formula & space group & case & method & density of states within about 0.4 eV of the Fermi level [states/eV per atom] \\
\hline
orthorhombic GeSi$_{2}$Ti$_{5}$ & Ama2 & hafnium-for-titanium substitution (site 4 of 5), 1 out of 20 & DFT-PBEsol & 0.700 \\
CuAl2-type AgIn$_{2}$ & - & scandium-for-silver substitution, 1 out of 8 & DFT (r2SCAN) & 0.419 \\